Calculated properties

Crystal  Symmetry  Functional  Magnetic moment [μB/atom]
CsLaIn4I8  I-4  r2SCAN+rVV10  0.00
BiO2  P63/mmc  DFT (r2SCAN)  0.00
ordered Mg2.5Zn0.5Ga  #140  DFT (r2SCAN)  0.00
rock salt ScSb  #225  DFT (r2SCAN)  0.00